Calculated properties

r²SCAN predicts that Hf$_{4}$Se (space group No. 122) has a volume per atom of 21.2 Å³/atom.
r²SCAN+rVV10 gives SrYAuTe$_{2}$S (space group No. 63) a distance between the nearest gold and sulfur atoms of 2.56 Å, a distance between the nearest gold and tellurium atoms of 2.75 Å, a distance between the nearest yttrium and sulfur atoms of 2.86 Å and a distance between the nearest strontium and sulfur atoms of 3.05 Å.
HSE06 predicts that GaAl4P5 (space group Imm2) has a computed VBM–CBM gap of 2.27 eV.
r²SCAN+rVV10 predicts that RbCrP2Se5S2 (space group C2) has an electron DOS effective mass of 8.3 mₑ, a CB effective density of states at 300 K of 6e+20 cm⁻³, an E(next same-spin CB) − E(lowest CB) of 0.01 eV, a hole mass of 7.4 mₑ, a hole DOS mass m$_{dh}$ of 8.8 mₑ and an effective DOS N$_{v}$ (T = 300 K) of 6.5e+20 cm⁻³.
r²SCAN gives Ta$_{4}$Ir$_{5}$In (space group No. 47) a reflectance (λ = 450 nm) of 53 %, a reflectance (λ = 550 nm) of 52 %, a reflectance (λ = 633 nm) of 47 % and a reflectance (λ = 650 nm) of 47 %.
HSE06 gives SrPt(PO$_{4}$)$_{2}$ (space group No. 15) a computed minimum direct band gap of 3.77 eV, a computed E$_{g}$^SOC of 3.55 eV and a computed direct band gap with SOC of 3.80 eV.
r²SCAN predicts that Y$_{3}$AlTiS$_{7}$ (space group No. 173) has an energy above hull (E$_{hull}$) of 29 meV atom⁻¹, a cohesive energy (E$_{coh}$) of 5.46 eV/atom and a density of 3.77 g/cm³.
r²SCAN+U+rVV10 predicts that KTlCo$_{2}$Cl$_{6}$ (space group No. 15) has a volume per atom of 28.4 Å³/atom.
r²SCAN gives LaHfCu10 (space group Pmmm) an enthalpy of formation of -0.08 eV/atom.
r²SCAN predicts that La$_{4}$Pt (space group No. 87) has a 5d orbital population per La atom (occupied states) of 2.2, a centre of gravity of the occupied La 5d states with respect to the Fermi energy of -1.37 eV, a 4f orbital population per La atom (occupied states) of 0.1, a centre of gravity of the occupied La 4f states with respect to the Fermi energy of -1.34 eV, a 5d orbital population per Pt atom (occupied states) of 8.9 and a centre of gravity of the occupied Pt 5d states with respect to the Fermi energy of -3.50 eV.
r²SCAN gives Sc$_{4}$Ga$_{5}$Si$_{2}$ (space group No. 10) a bulk resistivity times mean free path along the axis where the product is largest of 20.0 ×10⁻¹⁶ Ω m².
r²SCAN predicts that VMnFeGe (space group No. 216) has a distance between the nearest manganese and germanium atoms of 2.46 Å, a distance between the nearest vanadium and iron atoms of 2.46 Å and a distance between the nearest vanadium and manganese atoms of 2.46 Å.